Calculated properties

[r2SCAN] NaLiMgS2 (space group #156) (remark: doubtful): hole effective mass (harmonic mean over directions) = 1.106 m0
[r2SCAN] ordered AlP0.6As0.4 (space group #160): hole effective mass (harmonic mean over directions) = 0.331 m0